DFT results

According to r2SCAN+rVV10, Rb2Na3InO4 in Pnnm, no. 58 has a degree of elongation of the equilibrium particle shape of 1.4, a Wulff shape flatness of 1.24, a dominant facet family's share of the equilibrium crystal shape (ECS) area of 58 %, a weighted surface energy γ̄ (Wulff shape) of 0.55 J m-2, a formation energy of a 5-nanometer particle of -1.491 eV atom⁻¹ and a Wadell sphericity of the Wulff polyhedron of 0.86.
At the r²SCAN level, Sr4ON2 (111) in P2/m, no. 10 shows a work function φ of 2.27 eV.
At the r²SCAN level, Ca2Al2O5 in Pbam, no. 55 shows a mean atomic volume of 10.9 Å³/atom.
According to r²SCAN, the (0001) surface of BiPd2Te2 in P63/mmc has an Ead of O using r²SCAN of 2.15 eV, an OH adsorption energy using the regularized-restored SCAN (r²SCAN) functional of 1.14 eV and a ΔE(O*) − ΔE(OH*) computed with r2SCAN of 1.01 eV.
According to r2SCAN+rVV10, Ca3C16IBr in R3m, no. 160 has a mass density of 2.97 g cm⁻³, an energy relative to competing phases of 34 meV atom⁻¹, a cohesive energy of 6.67 eV atom⁻¹ and a N(EF) of 0.14 per eV per atom.
In the lab, Li2O (Fm-3m) shows a Young's modulus of 140 GPa (ceramic). At the r²SCAN level, anticotunnite Li2O shows an elastic shear modulus of 50 GPa and a Young's modulus of 125 GPa.
According to r2SCAN+D4, Au5Bi2Sb4 (130) in C2/c, no. 15 has a work function φ of 4.45 eV.
According to r²SCAN, Mg6PtO8 (120) in Cmcm, no. 63 has a γ_surf of 1.26 J m-2.
According to r²SCAN, a single arsenic impurity atom in Co3NiSi4 in R3, no. 146 has a solution energy of As of 1.52 eV, an enthalpy of dissolution per As atom at saturation of 1.69 eV, a ΔV per As atom of 3.7 Å³ and an excess of the dissolution enthalpy at saturation over its element-referenced value of 0.17 eV.
At the r²SCAN level, MgIrSn in F-43m shows a magnetic moment per atom of 0.00 μB per atom.
At the r2SCAN+rVV10 level, Sr3PtBi2 in Pnma, no. 62 shows an elastic shear modulus of 23 GPa and a Young's modulus of 57 GPa.
At the HSE level, Zn2ZrTiN4 in Pc, no. 7 shows a computed min. direct gap of 2.86 eV, a computed band gap with SOC of 2.73 eV, a mass density of 5.91 g cm⁻³ and an energy relative to competing phases of 37 meV atom⁻¹.
According to HSE, stannite Cu2CdSiTe4 in I-42m has a computed VBM–CBM gap of 1.29 eV.
At the r²SCAN level, FeCoP (11-21) in P-62m, no. 189 (slab: large) shows an Ead of F using r²SCAN of -0.70 eV.
According to r²SCAN, PtPb in P63/mmc, no. 194 has a mass density of 14.97 g cm⁻³, an energy relative to competing phases of -60 meV atom⁻¹, a cohesive energy of 4.56 eV atom⁻¹ and a N(EF) of 0.48 per eV per atom.
At the the study of a defect (r2SCAN, against HSE06's band edges) level, the point defect H_i in Mg31Zn8RuO40 in Cmmm, no. 65 shows an E_form (mid-gap Fermi level, growth conditions favoring the defect) of 3.17 eV.
At the r2SCAN+rVV10 level, K24Mg3InI32 in Fm-3m, no. 225 shows a formation energy per atom of -1.54 eV atom⁻¹.
According to r²SCAN, KSbO3-type Bi3Mn3O11 has a maximum local moment m_max of 2.45 Bohr magnetons, a net magnetization of 0.50 T and a lowest energy among non-FM spin configurations, referenced to FM of 35 meV per magnetic atom.
According to r²SCAN, CsNi20N4 in P4/mmm, no. 123 has a formation energy per atom of 0.05 eV atom⁻¹.
According to r²SCAN, Nb2AuB3 in Cmcm has a formation energy per atom of -0.63 eV atom⁻¹.
When MgGeO3 (ilmenite, R-3) is measured, the density is 4.97 g/cm³. At the r²SCAN level, MgGeO3 in P-31c, no. 163 shows a mass density of 4.90 g cm⁻³, an energy relative to competing phases of 54 meV atom⁻¹ and a cohesive energy of 5.12 eV atom⁻¹.
As measured, Hf3N4 (cubic (c-Hf3N4), I-43d) has a density of 13.06 g/cm³. According to r²SCAN, Hf3N4 in C2/m, no. 12 has a mass density of 10.69 g cm⁻³, an energy relative to competing phases of -86 meV atom⁻¹ and a cohesive energy of 7.34 eV atom⁻¹.
At the r²SCAN level, BaSiN2 in Cmce shows a formation energy per atom of -1.37 eV atom⁻¹.
According to r²SCAN, Na3Li(C2O4)2 in P1, no. 1 has a magnetic moment per atom of 0.00 μB per atom.